DFT results

* Sc2FeGa8 (space group P4/mmm): r2SCAN mean atomic volume 16.4 Å³/atom
* ZrNbO4F (space group P2221): HSEsol mean atomic volume 12.9 Å³/atom